Simulation summary

gaseous SnH2(vinyl), name: dihydrido(vinyl)tin by binary-encounter-Bethe (BEB) theory on Hartree-Fock orbitals with an ωB97M-V threshold (remark: not checked against measurements) → electron collisional ionisation rate coefficient in a Maxwellian plasma with kT_e = 2 eV 6e-16 m³/s, electron collisional ionisation rate coefficient in a Maxwellian plasma with kT_e = 3 eV 3.6e-15 m³/s, electron collisional ionisation rate coefficient in a Maxwellian plasma with kT_e = 5 eV 1.9e-14 m³/s, electron collisional ionisation rate coefficient in a Maxwellian plasma with kT_e = 10 eV 8.3e-14 m³/s
gaseous SiMe3(SH), name: trimethyl(sulfanyl)silane by binary-encounter-Bethe (BEB) theory on Hartree-Fock orbitals with an ωB97M-V threshold (remark: not checked against measurements) → electron collisional ionisation rate coefficient in a Maxwellian plasma with kT_e = 2 eV 3.9e-16 m³/s, electron collisional ionisation rate coefficient in a Maxwellian plasma with kT_e = 3 eV 3.2e-15 m³/s, electron collisional ionisation rate coefficient in a Maxwellian plasma with kT_e = 5 eV 2.1e-14 m³/s, electron collisional ionisation rate coefficient in a Maxwellian plasma with kT_e = 10 eV 1.1e-13 m³/s
gaseous P(NCO)3, name: tris(isocyanato)phosphine by binary-encounter-Bethe (BEB) theory on Hartree-Fock orbitals with an ωB97M-V threshold (remark: not checked against measurements) → electron collisional ionisation rate coefficient in a Maxwellian plasma with kT_e = 2 eV 1.8e-16 m³/s, electron collisional ionisation rate coefficient in a Maxwellian plasma with kT_e = 3 eV 1.6e-15 m³/s, electron collisional ionisation rate coefficient in a Maxwellian plasma with kT_e = 5 eV 1.2e-14 m³/s, electron collisional ionisation rate coefficient in a Maxwellian plasma with kT_e = 10 eV 7.4e-14 m³/s
gaseous GaMe2(PH3), name: dimethyl(phosphine)gallium by binary-encounter-Bethe (BEB) theory on Hartree-Fock orbitals with an ωB97M-V threshold (remark: not checked against measurements) → electron collisional ionisation rate coefficient in a Maxwellian plasma with kT_e = 2 eV 1.4e-15 m³/s, electron collisional ionisation rate coefficient in a Maxwellian plasma with kT_e = 3 eV 6.4e-15 m³/s, electron collisional ionisation rate coefficient in a Maxwellian plasma with kT_e = 5 eV 2.8e-14 m³/s, electron collisional ionisation rate coefficient in a Maxwellian plasma with kT_e = 10 eV 1.2e-13 m³/s
gaseous CuCl(py), name: chloro(pyridine)copper by binary-encounter-Bethe (BEB) theory on Hartree-Fock orbitals with an ωB97M-V threshold (remark: not checked against measurements; its ionization threshold is unsure; Hartree-Fock's electronic state may differ from DFT's) → electron collisional ionisation rate coefficient in a Maxwellian plasma with kT_e = 2 eV 7e-16 m³/s, electron collisional ionisation rate coefficient in a Maxwellian plasma with kT_e = 3 eV 4.5e-15 m³/s, electron collisional ionisation rate coefficient in a Maxwellian plasma with kT_e = 5 eV 2.5e-14 m³/s, electron collisional ionisation rate coefficient in a Maxwellian plasma with kT_e = 10 eV 1.2e-13 m³/s
gaseous GeHI3, name: triiodogermane by binary-encounter-Bethe (BEB) theory on Hartree-Fock orbitals with an ωB97M-V threshold (remark: not checked against measurements) → electron collisional ionisation rate coefficient in a Maxwellian plasma with kT_e = 2 eV 8.6e-16 m³/s, electron collisional ionisation rate coefficient in a Maxwellian plasma with kT_e = 3 eV 6.5e-15 m³/s, electron collisional ionisation rate coefficient in a Maxwellian plasma with kT_e = 5 eV 3.8e-14 m³/s, electron collisional ionisation rate coefficient in a Maxwellian plasma with kT_e = 10 eV 1.7e-13 m³/s
gaseous ZrCl(NMe2)2, name: chlorobis(dimethylamido)zirconium by binary-encounter-Bethe (BEB) theory on Hartree-Fock orbitals with an ωB97M-V threshold (remark: not checked against measurements; Hartree-Fock's electronic state may differ from DFT's) → electron collisional ionisation rate coefficient in a Maxwellian plasma with kT_e = 2 eV 1.5e-15 m³/s, electron collisional ionisation rate coefficient in a Maxwellian plasma with kT_e = 3 eV 7.3e-15 m³/s, electron collisional ionisation rate coefficient in a Maxwellian plasma with kT_e = 5 eV 3.7e-14 m³/s, electron collisional ionisation rate coefficient in a Maxwellian plasma with kT_e = 10 eV 1.7e-13 m³/s
gaseous GeF4(NH3), name: amminetetrafluorogermanium by binary-encounter-Bethe (BEB) theory on Hartree-Fock orbitals with an ωB97M-V threshold (remark: not checked against measurements) → electron collisional ionisation rate coefficient in a Maxwellian plasma with kT_e = 2 eV 1.7e-17 m³/s, electron collisional ionisation rate coefficient in a Maxwellian plasma with kT_e = 3 eV 3e-16 m³/s, electron collisional ionisation rate coefficient in a Maxwellian plasma with kT_e = 5 eV 3.8e-15 m³/s, electron collisional ionisation rate coefficient in a Maxwellian plasma with kT_e = 10 eV 3.3e-14 m³/s
gaseous Ge(NHMe)4, name: tetrakis(methylamino)germane by binary-encounter-Bethe (BEB) theory on Hartree-Fock orbitals with an ωB97M-V threshold (remark: not checked against measurements) → electron collisional ionisation rate coefficient in a Maxwellian plasma with kT_e = 2 eV 8.4e-16 m³/s, electron collisional ionisation rate coefficient in a Maxwellian plasma with kT_e = 3 eV 5.6e-15 m³/s, electron collisional ionisation rate coefficient in a Maxwellian plasma with kT_e = 5 eV 3.2e-14 m³/s, electron collisional ionisation rate coefficient in a Maxwellian plasma with kT_e = 10 eV 1.6e-13 m³/s
gaseous Zr(OH)4, name: tetrahydroxozirconium by binary-encounter-Bethe (BEB) theory on Hartree-Fock orbitals with an ωB97M-V threshold (remark: not checked against measurements; Hartree-Fock's electronic state may differ from DFT's) → electron collisional ionisation rate coefficient in a Maxwellian plasma with kT_e = 2 eV 1.6e-16 m³/s, electron collisional ionisation rate coefficient in a Maxwellian plasma with kT_e = 3 eV 1.6e-15 m³/s, electron collisional ionisation rate coefficient in a Maxwellian plasma with kT_e = 5 eV 1.2e-14 m³/s, electron collisional ionisation rate coefficient in a Maxwellian plasma with kT_e = 10 eV 6.7e-14 m³/s
gaseous FeF(CO)4, name: tetracarbonylfluoroiron by binary-encounter-Bethe (BEB) theory on Hartree-Fock orbitals with an ωB97M-V threshold (remark: not checked against measurements; its ionization threshold is unsure; Hartree-Fock's electronic state may differ from DFT's) → electron collisional ionisation rate coefficient in a Maxwellian plasma with kT_e = 2 eV 1.7e-16 m³/s, electron collisional ionisation rate coefficient in a Maxwellian plasma with kT_e = 3 eV 1.2e-15 m³/s, electron collisional ionisation rate coefficient in a Maxwellian plasma with kT_e = 5 eV 8.6e-15 m³/s, electron collisional ionisation rate coefficient in a Maxwellian plasma with kT_e = 10 eV 5.8e-14 m³/s
gaseous MoCl(PMe3)2, name: chlorobis(trimethylphosphine)molybdenum by binary-encounter-Bethe (BEB) theory on Hartree-Fock orbitals with an ωB97M-V threshold (remark: not checked against measurements; Hartree-Fock's electronic state may differ from DFT's) → electron collisional ionisation rate coefficient in a Maxwellian plasma with kT_e = 2 eV 2.4e-15 m³/s, electron collisional ionisation rate coefficient in a Maxwellian plasma with kT_e = 3 eV 1.2e-14 m³/s, electron collisional ionisation rate coefficient in a Maxwellian plasma with kT_e = 5 eV 5.8e-14 m³/s, electron collisional ionisation rate coefficient in a Maxwellian plasma with kT_e = 10 eV 2.6e-13 m³/s